First-principles data

We ran r²SCAN on the (131) facet of Ti-Zn-Ga compound Ti<sub>2</sub>ZnGa<sub>3</sub> (Cmmm) and found that its surface energy σ is 1.46 J/m². We ran PBEsol on the half-Heusler BiNiY (310) surface (NM calculation) (remark: may be polar) and found that its surface energy σ is 1.37 J/m².